Simulation summary

According to rVV10, tetragonal Zn₄Pt₅Mn [#123] has an average DOS within approximately ±0.2 eV of the Fermi level of 0.294 states/eV per atom, a degree of spin polarisation around EF of -7.14 %, a Hill-averaged shear modulus GH of 60.52 GPa, a VRH-averaged elastic modulus E of 161.8 GPa, an elastic stiffness c11 of 271.2 GPa and an elastic stiffness c12 of 94.43 GPa.
According to r²SCAN, hexagonal zirconium monotelluride (ZrTe) [#187] has an average DOS within approximately ±0.2 eV of the Fermi level of 0.142 states/eV per atom.
At the LDA level, cubic PdRuAs [#216] shows an average DOS within approximately ±0.2 eV of the Fermi level of 0.464 states/eV per atom and an average vF of 6.239 10⁵ m/s.
At the WC level, ZnScBi [P4/nmm] shows an average DOS within approximately ±0.2 eV of the Fermi level of 0.544 states/eV per atom.